{"formula": "Mg2 Se1 Te1", "sg": "R3m", "case": "neutral Se monovacancy, 52-atom cell", "xc": "HSE06", "average outward breathing displacement of the defect's nearest neighbours [angstrom]": -0.182, "displacement d_max of the most displaced host atom [angstrom]": 0.505}
{"formula": "ScRhNiZn", "sg": "F-43m", "case": "neutral Sc-on-Zn antisite, 32-atom cell", "xc": "r2SCAN", "average outward breathing displacement of the defect's nearest neighbours [angstrom]": 0.005, "displacement d_max of the most displaced host atom [angstrom]": 0.068}
{"formula": "In6P2As3Sb", "sg": "P2/m", "case": "neutral Sb-on-P antisite, 24-atom cell", "xc": "r2SCAN", "average outward breathing displacement of the defect's nearest neighbours [angstrom]": 0.182, "displacement d_max of the most displaced host atom [angstrom]": 0.217}
{"formula": "Ga3 In5 S3 Se5", "sg": "P3m1", "case": "neutral In monovacancy (site 4 of 5), 48-atom cell", "xc": "r²SCAN+D3(BJ)", "average outward breathing displacement of the defect's nearest neighbours [angstrom]": -0.216, "displacement d_max of the most displaced host atom [angstrom]": 0.595}